DFT results

Crystal  Space group  System  Theory  Remark  Average volume per atom [Å³/atom]
orthorhombic CdH2F4  Fddd  -  vdW-DF2  -  11.2
trigonal Hf5Mo4  P-3m1  -  TM  -  18.5
hexagonal Nb2VMn3  P6_3/mmc  120° spin structure  WC  doubtful  13.3
orthorhombic AgSbS  Pnma  -  SG4  -  25.9
monoclinic SrCr2O5  P2_1/m  -  MACE-MPA-0 (machine-learned potential)  doubtful: it relaxed to a cell whose proportions differ from the given one's by over 8%  14.0
monoclinic TaWV2C4  C2/m  -  PBEsol  -  9.7
cubic FeIn4  Im-3m  -  HSE06  doubtful  24.6
TiNbSi4  C2/m  -  MACE-MPA-0 (machine-learned potential)  -  14.6